ilmenite-type NaNbO3 in R-3, -1% biaxial strain in the (0001) plane; vdW-DF2; energy relative to the unstrained cell 2.380 meV/atom; mean in-plane stress, positive in tension -2.666 GPa
Al2BP3 in Imm2, (001) in-plane biaxial strain of +2.25%; PBEsol; energy relative to the unstrained cell 8.950 meV/atom; mean in-plane stress, positive in tension 3.635 GPa
CdBe2S2Se in Imm2, uniaxial strain ∥ [100]: +1.6%, transverse dimensions constant; r2SCAN; energy relative to the unstrained cell 1.881 meV/atom; uniaxial stress, positive in tension 2.017 GPa
GdGa3O6 in R3, under uniaxial strain of +1.2% in the [0001] direction; PET-OMat-S (machine-learned potential); energy relative to the unstrained cell 0.905 meV/atom; uniaxial stress, positive in tension 2.001 GPa
Mg2AgAlSe4 in I-42m, (001) in-plane biaxial strain of +0.8%; BEEF-vdW; energy relative to the unstrained cell 0.456 meV/atom; mean in-plane stress, positive in tension 0.350 GPa
wurtzite GaN in P63mc, (10-10) in-plane biaxial strain of -1%; r2SCAN; energy relative to the unstrained cell 2.978 meV/atom; mean in-plane stress, positive in tension -4.035 GPa
FrKI2 in R-3m, (0001) in-plane biaxial strain of -3%; vdW-DF-cx; energy relative to the unstrained cell 3.227 meV/atom; mean in-plane stress, positive in tension -0.339 GPa
HgTe in F-43m, +2.4% biaxial strain in the (001) plane; PET-MAD-S 1.6+D3(BJ) (machine-learned potential); energy relative to the unstrained cell 2.965 meV/atom; mean in-plane stress, positive in tension 0.625 GPa
Cu4TiTe4 in I-42m, uniaxial strain ∥ [110]: +1.5%, transverse dimensions constant; LDA; energy relative to the unstrained cell 1.772 meV/atom; uniaxial stress, positive in tension 1.642 GPa
Hf2SnSe6 in P-3m1, (0001) in-plane biaxial strain of +0.5%; rVV10; energy relative to the unstrained cell 0.505 meV/atom; mean in-plane stress, positive in tension 0.610 GPa
Ca3Cd2Cu2As4 in P-3m1, (11-20) in-plane biaxial strain of -2.25%; PBEsol; energy relative to the unstrained cell 8.667 meV/atom; mean in-plane stress, positive in tension -3.016 GPa
SrAsH in P21/m, (010) in-plane biaxial strain of +1.6%; LAK; energy relative to the unstrained cell 2.385 meV/atom; mean in-plane stress, positive in tension 1.019 GPa
As2Se3 in C2/m, under uniaxial strain of -1% in the [010] direction; r²SCAN+D3(BJ); energy relative to the unstrained cell 0.695 meV/atom; uniaxial stress, positive in tension -0.943 GPa
trigonal Se in P3121, (0001) in-plane biaxial strain of -2%; r²SCAN+D3(BJ); energy relative to the unstrained cell 1.659 meV/atom; mean in-plane stress, positive in tension -0.432 GPa
Li2O in Fm-3m, -1.5% biaxial strain in the (110) plane; WC; energy relative to the unstrained cell 2.211 meV/atom; mean in-plane stress, positive in tension -2.989 GPa
1T-HfSe2 in P-3m1, +2.4% shear, axes [1-100] and [11-20]; LDA; energy relative to the unstrained cell 2.095 meV/atom; shear stress 1.182 GPa